Ta$_7$Cr$_6$, (10-11) slab, roughly 8 angstroms thick by PBEsol => cell length a 4.914 angstrom, b-axis lattice constant 18.71 angstrom, average nearest-neighbor distance 2.481 angstrom, distance between the outermost atomic planes 7.443 angstrom
Ru$_2$Ge$_3$ (P-4c2), zinc-on-germanium substitution (5-fold site), 1/24 substitution by r2SCAN => cell length a 5.744 angstrom, length of lattice vector c 9.242 angstrom, ⟨d$_{NN}$⟩ (dopant site, 2-fold coordination) 2.479 angstrom, ΔV$_{atom}$/V$_{atom}$ -0.097 %